DFT results

Formula  Symmetry  Method  Remark  Energy of formation [eV/atom]
Ga3 Ge1 In4 Zn4  P1  GGA-PBEsol  -  0.1
Al1 Au1 Ti1  I4mm  HSE06 hybrid DFT  doubtful: it includes the strain energy of another functional's geometry  -0.5
Pd3 Te4  R-3m  PET-OMAD-S (machine-learned potential)  -  -0.3
Ba5 Bi2 O2  C2/m  r2SCAN meta-GGA  -  -1.9
Pb3 S2 Se1  P21/m  GGA-PBEsol  -  -0.5
Ba4Al4P4ON  Cmmm  r2SCAN meta-GGA  -  -1.1
Mo5 V2  C2/m  r2SCAN meta-GGA  -  -0.1
Au6 Cu1 In2  P42/mnm  r2SCAN meta-GGA  -  -0.1
Hf2 Si2 Ti1  P4/mbm  HSE06 hybrid DFT  doubtful: it includes the strain energy of another functional's geometry  -0.9
Cr3 Mo4  I4/mmm  PET-OMat-S (machine-learned potential)  -  0.1
Ca1 Cu1 Te3 Y1  P21/m  PET-OMAD-S+D3(BJ) (machine-learned potential)  -  -1.1
Hf3ZrTi4Ge4  Amm2  PET-OMat-S (machine-learned potential)  -  -0.7
Au1 Co2 Ni6 Pd5  C2  PET-OMat-S (machine-learned potential)  -  0.0
As2 Co2 La1  I4/mmm  WC  doubtful: it includes the strain energy of another functional's geometry  -0.7
C4 Ta4 Ti1  I4/m  GGA-PBEsol  -  -0.8
Co7 Pt1  Fm-3m  OFR2  -  0.0